Computed values

monoclinic As2 P1 Sb1 Si2 Zn2 (#5) was studied in r2SCAN, where its E_f equals -0.22 eV atom⁻¹.